Calculated properties

Compound, Symmetry, System, Theory, Remark, Result
the coincidence interface of Rh(111) with β-Si3N4(0001), -, "matched at 25:3 surface cells, rotated by 30°, Si3N4 strained by 2% and 2%", RPBE, the same calculation in r2SCAN missed its lab check; an idealized interface, work of adhesion (W_adh) 1.79 J/m²
the gas-phase dissociation IrO2Br2⁺ → IrOBr2⁺ + O, -, -, ωB97M-V//ωB97X-D3(BJ), "not checked against measurements; unsure, as CCSD(T) disagrees", dissociation energy at 0 K 2.83 eV
a-GaZnO (Ga:Zn = 1:2), -, "O atom (neighbours Zn at 1.87 Å (which has 3 O), Zn at 1.88 Å (4 O), Zn at 1.98 Å (4 O); 2.46 Å from the defect) at interstitial H (charge 0; as a hydroxyl; nearest metals Ga at 2.4 Å, Zn at 2.5 Å, Ga at 2.6 Å, Zn at 2.7 Å and Zn at 2.8 Å)", DFT-r2SCAN, not checked against measurements; a learned potential made the glass; this form is never the stable one in HSE06, isotropic ¹⁷O hyperfine constant a_iso -67.4 MHz; ¹⁷O hyperfine principal value (smallest in magnitude) -55.7 MHz; ¹⁷O hyperfine principal value (intermediate in magnitude) -56.0 MHz; principal ¹⁷O hyperfine coupling constant of largest magnitude -90.4 MHz
zirconium, "P63/mmc, #194", "Ni replacing Zr at the I_2 fault, (0001) plane,", PBEsol on r²SCAN geometries, not checked against measurements; a lower structure may be missing, "ΔE_seg (site adjacent to the fault plane, nearest position, negative = segregation favored) 0.027 eV; minimum segregation energy among sites near the fault, negative if attractive -0.175 eV"
amorphous Al2O3, -, "reaction Al-O + HF → Al-F + H-O of one molecule with one Al-O bond, lowest found in a search over such bonds", rev-vdW-DF2 on r²SCAN+rVV10 geometries, "barely checked against measurements; a learned potential made the glass; probably about 0.2 eV too low, to judge by coupled cluster on molecules; the search is unsure in glasses with a metal; the molecule may have easier ways to react", E(TS) − E(free molecule) − E(empty glass) -0.41 eV
low-density amorphous InGaZnO4 (5.53 g/cm³), -, "Ga atom (bonded to 5 O; 2.69 Å from the defect) at interstitial H (charge +1; as a hydroxyl; nearest metals Zn at 2.5 Å, In at 2.6 Å, Zn at 2.6 Å, Ga at 2.7 Å and Zn at 2.9 Å)", HSE06 on r²SCAN geometries, such values missed their lab check; a learned potential made the glass; the structure isn't a minimum in HSE06; includes a lasting rearrangement of the glass, quadrupole interaction constant C_Q of the ⁷¹Ga nucleus 19.4 MHz
polar o-ZrO2 co-doped with cation-site Y (6.25%) and anion-site F (3.12%), -, "fully relaxed, single Zr30Y2O62F2 SQS", r²SCAN+rVV10, -, V per cation 34.28 Å3; ⟨δ_polar⟩ of the anions from fluorite sites 0.285 angstrom
self-trapped holes (a peroxide at charge +2) in amorphous Ga-Zn oxide (Ga:Zn = 5:1), -, "on atoms within a few Å of an O site at the top of the valence band, originally bonded to Ga at 1.81 Å, Zn at 1.88 Å, Zn at 1.96 Å", DFT-HSE06, "a learned potential made the glass; not checked against measurements, and a related check on crystals missed; a single hole may be bound too weakly; one site in one model", trap depth E_c − E_t (+2/+1) 2.87 eV; trap depth E_c − E_t (+1/0) 2.63 eV; trap level E_t − E_v (+2/+1) 0.51 eV; trap level E_t − E_v (+1/0) 0.74 eV
"(2×1) Si(100) with Cl on every dimer atom, one each", -, "etch step (*Si)2SiCl2 → the surface without it + SiCl2(g) (SiCl2 leaving; once the site has reacted with 1 Cl2), 1.18 nm² slab cell", RPBE//r²SCAN+rVV10, not checked against measurements; includes the strain of a crowded layer, surface reaction energy before product desorption -0.09 eV
O interstitial in 5:1:3 (In:Ga:Zn) amorphous In-Ga-Zn oxide, -, "at a site where it rests at charge 0 as a peroxide ion, with O bonded to Zn at 2.02 Å, Zn at 2.03 Å, In at 2.40 Å, and O bonded to In at 2.13 Å, In at 2.14 Å", DD-PBE0, "a learned potential made the glass; not checked against measurements, and a related check on crystals missed; one site in one model; includes a lasting rearrangement of the glass", trap depth E_c − E_t (0/-2) 1.05 eV; trap level E_t − E_v (0/-2) 1.75 eV
gas-phase dissociative ionization e⁻ + S(OMe)2 → S(OMe) + OCH3⁺ (rearranged) + 2 e⁻, -, -, B2GP-PLYP-D3(BJ)//ωB97X-D3(BJ), not checked against measurements, thermochemical threshold E_th(0 K) 9.83 eV
"ZrO2 + 18.8 at.% Ce (cation basis), orthorhombic Pbca, antipolar", -, "fully relaxed, single Zr26Ce6O64 SQS", r²SCAN+rVV10, -, "shortest edge length of the pseudo-cubic unit cell 5.126 angstrom; pseudocubic lattice parameter b_pc, with a_pc ≤ b_pc ≤ c_pc 5.162 angstrom; pseudocubic long-axis length 5.307 angstrom"
F⁻-mediated Ge–Ge scission of GeH(GeH3)(SiH3)-GeH3 (a cluster representing SiGe) in aqueous medium, -, "with 3 extra water molecules treated explicitly, 1 mol L⁻¹ etchant, direct pathway involving no adduct", r²SCAN-D4/SMD//B3LYP-D4, this method missed its lab check; the change with temperature is unreliable; ωB97M-V's barriers for Ge and SiGe are far above those from measured etch rates, log10(k_Eyring/s⁻¹) per bond at 80 °C with 1 mol/L etchant -11.3
SiO2 on relaxed Si0.5Ge0.5(001), -, Ge atom (bonded to 2 Si at 2.40 to 2.43 Å and 2 Ge at 2.44 to 2.47 Å; 1.9 Å into the Si0.5Ge0.5 from the interface) in a stack, PBEsol ΔSCF on HSE06 geometries, atoms' shifts narrowly missed their lab check; one small model of the interface; the alloy is an ordered stand-in, ΔBE(Ge 2p) vs. the Si0.5Ge0.5 interior mean 0.00 eV; initial-state Ge 2p binding-energy shift with respect to the average line position in the Si0.5Ge0.5 interior -0.06 eV; final-state term of ΔE_B(Ge 2p) relative to the mean line in the Si0.5Ge0.5 interior 0.06 eV
Sc-doped wurtzite GaN with Sc on 50% of cation sites, -, "(0001) layer, +1% biaxial strain, one quasi-random Ga24Sc24N48 structure, lowest polarization-inversion path found with no constraint on the path, 48 formula units", DFT-r2SCAN, not checked against measurements, ΔE_sw (switching barrier) 55.0 meV per formula unit
F⁻-induced Si–C bond rupture in Si(OH)3-CH2CH2SiH3 (a molecular model of SiC or SiCO) in aqueous media, -, "associative pathway, 3 additional explicit waters, etchant concentration 1 mol/L", ωB97M-V/SMD//B3LYP-D4, this method missed its lab check, "gas-phase electronic term ΔE‡_gas of the Gibbs energy of activation at 25 °C 8.9 kJ/mol; continuum solvation contribution to the Gibbs energy of activation at 25 °C 90.2 kJ/mol; zero-point vibrational energy (ZPVE) contribution to the Gibbs energy of activation at 25 °C 5.6 kJ/mol; ΔH‡_thermal (25 °C, excl. ZPE) -5.1 kJ/mol; −TΔS‡ at 25 °C 66.7 kJ/mol"
non-crystalline Ga2O3, -, "O atom (bonded to 3 Ga; 3.17 Å from the defect) at interstitial H (charge +1; as a hydroxyl; nearest metals Ga at 2.3 Å, Ga at 2.3 Å, Ga at 2.8 Å, Ga at 2.8 Å and Ga at 3.2 Å)", LAK on r²SCAN geometries, such values missed their lab check; a learned potential made the glass, nuclear quadrupole coupling constant C_Q of ¹⁷O 5.26 MHz
4H-silicon carbide, "P63mc, #186", "C_i–C_i center, 4H polytype, charge +2, Cs symmetry, local vibrational mode: the 3rd highest of 4", DFT-r2SCAN, -, fraction of the mode's kinetic energy on one C atom 1.41 Å from the defect C atom 0.31; fraction of the mode's kinetic energy on one C atom 1.36 Å from the defect C atom 0.30; mode kinetic energy fraction on the second of the defect's two C atoms 0.25; fraction of the mode's kinetic energy on one of the two C atoms of the defect 0.09; angle between the c axis and the displacement of the other of the two C atoms in the defect 34 degrees
osmium, "P63/mmc, #194", "deformation-type intrinsic stacking fault (I2) on (0001), ε_∥ = −2% (biaxial, in-plane, tension positive)", PBEsol on r²SCAN geometries, not checked against measurements, planar fault energy 674 mJ/m²
Mo(110) (clean surface), -, "reaction HexSH → C6H13* + S* + H* (in which further bonds part too; HexSH = hexanethiol), 1.12 nm² surface unit cell, gas-phase pressure of 10 Pa", transition-state theory on r²SCAN+rVV10, this method missed its lab check on sticking probabilities; crowded by its periodic images; with estimated vibrations, "log10 of the pre-exponential factor for the reaction from the adsorbed state in s⁻¹ at 250 °C 12.6; common logarithm of the forward reaction rate coefficient (per second, from the adsorbed state) at 250 °C 5.4"
amorphous TiO2 film surface with an areal OH density of 4.1/nm², -, "reaction [C6H6N]* + MoO2Cl2 → Cl* + [C6H6N]MoO2Cl at a full inhibitor layer of aniline (bound by aniline + OH* → C6H6N* + H2O; 2.7 per nm²), 1.46 nm² surface unit cell, gas-phase pressure of 10 Pa", transition-state theory on optB88-vdW//r²SCAN+rVV10, not checked against measurements; an unconfirmed saddle; one patch of a glass that a learned potential made; with estimated vibrations, "common logarithm of the forward reaction rate coefficient (per second, from the adsorbed state) at 400 °C 6.4"
the aqueous cleavage of the Si-O bond of SiF3-OAs(OH)2 (a cluster model of arsenic-doped oxide) by H3PO4, -, "3 further explicit waters, etchant at 1 mol/L, associative path", ωB97M-V/SMD//B3LYP-D4, this method missed its lab check, "fourth transition-state free energy with respect to infinitely separated reactants (silicon–oxygen bond cleavage, 25 °C) 45.2 kJ/mol; ΔG_PC relative to isolated reactants (T = 25 °C) 29.0 kJ/mol"
wurtzite GaN, P63mc, "Ga on N's site, charge +2, spin 1, about C3v symmetry, nucleus: N with 4 Ga at 1.92 to 1.95 Å, 6.41 Å from the atom with the most spin, mean of 6 alike", DFT-HSE06, "the sign means little, as η is near 1", ¹⁴N nuclear quadrupole coupling constant -0.17 MHz; asymmetry parameter η 0.92
substitutional Zr_Hf defect at the (100) 180° domain wall of Pca2_1 HfO2, -, "with the tetragonal pattern reversed and the polar layers in register, charge 0, defect at (0, 0, 0) of the non-polar parent's cell, one defect per 51 Å² of wall", r²SCAN+rVV10, not checked against measurements, "defect–wall interaction energy, with attraction counted as positive 0.036 eV; unsigned energy difference of the defect between the two domains 0.000 eV"
gas-phase dissociation GaMeI2⁺ → GaI2⁺ + CH3, -, -, ωB97M-V//ωB97X-D3(BJ), not checked against measurements, dissociation energy at 0 K 1.40 eV
bare Ir(111), -, "Cl atom (bonded to 3 Ir of the surface; one of 2 alike) of reacted Cl2 (split into 2 × Cl (on Ir)), coverage 0.98 per nm²", RPBE ΔSCF on r²SCAN+rVV10 geometries, not checked against measurements; other products may be lower, "ΔE_B(Cl 2p3/2) vs. Cl bonded to Cl in Cl2(g), Φ of the adsorbate-free surface added -3.60 eV"
amorphous SiO2 film surface with an areal OH density of 4.1/nm², -, "reaction OH* + Si(nBu)(OH)3 → C4H11O3Si* + H2O (Si(nBu)(OH)3 = butyltrihydroxysilane), in-plane cell area 1.45 nm²", r²SCAN+rVV10, one patch of a glass that a learned potential made; the reference surface relaxed to a lower form; the slab has a lower form, QTAIM charge of the reacting Si atom at the transition state 3.35 e
gaseous SiH2(OtBu), -, name: (tert-butoxo)dihydridosilicon, ωB97X-D3(BJ), -, q_Hirshfeld(Si) 0.26 e; stockholder (Hirshfeld) charge on each H atom attached solely to the central Si -0.07 e; OtBu Hirshfeld charge -0.10 e; Hirshfeld spin population on the Si atom 0.75; Hirshfeld spin population on each terminal H atom bonded to the central Si 0.06; sum of Hirshfeld atomic spin populations over the tert-butoxido ligand 0.12
the reaction CH3NH2* → CH2NH2* + H* on Si-terminated NbSi2(10-12), -, -, harmonic transition-state theory on optB88-vdW//rev-vdW-DF2, the same calculation in rev-vdW-DF2 missed its lab check on barriers; the surface itself rearranges, "log10(k_1/s⁻¹), forward step, T = 200 °C -1.2; log10(k_1/s⁻¹), forward step, T = 300 °C 1.1; log10(k_1/s⁻¹), forward step, T = 400 °C 2.8"
interstitial hydrogen close to the interface of m-HfO2(001) with amorphous SiO2, -, "4.7 Å into the monoclinic HfO2 from interface 1, bonded to 1 O at charge +1, bonded to 3 Hf at charge -1, Fermi level at the VBM of monoclinic HfO2, against H2 molecules", HISS, one site in one model; not checked against measurements, formation energy (q = +1) -3.26 eV; formation energy (q = -1) 6.14 eV
the gas-phase ligand exchange TiF4 + SiCl4 → TiClF3 + SiCl3F, -, -, r²SCAN-D4//ωB97X-D3(BJ), not checked against measurements, "ΔH‡ (298 K, singlet path, vs. separated reactants) 71.0 kJ/mol"
single Rh atom on freestanding monolayer 1H-WS2 with one W and three adjacent S atoms removed from the upper face, -, TS for passing through the sheet, r²SCAN+rVV10, -, "vertical displacement from the sheet midplane, upward positive -0.12 angstrom; net atomic charge of Rh from Bader analysis -0.06 e; Hirshfeld magnetic moment of Rh 0.01 μB; total magnetisation 1 μB; minimum Rh–S distance 2.13 angstrom; minimum Rh–W distance 2.61 angstrom"